Computed values

HSE06 hybrid DFT run on K3NaP2O6F2 (P-3m1, trigonal) finished: magnetization M = 0.00 μB per atom
r2SCAN meta-GGA run on Ga3AlO6 (R3, rhombohedral) finished: magnetization M = 0.00 μB per atom